Task: estimate the r2SCAN result for SnIrMgLi (space group No. 216).
Answer: heat of formation -0.49 eV/atom